a dangling bond of O3≡Si• type near the SiO2/Si0.75Ge0.25(001) interface (Si0.75Ge0.25 strained to Si) (3.6 Å into the amorphous SiO2 from interface 2, total charge 0, reaction: Si-H + H2S → Si-SH + H2) was studied in HISS (remark: one path at one site in one model; the products have a lower arrangement; not checked against measurements), where its FS energy vs. lone neutral passivated center and H2S(g) equals 0.10 eV.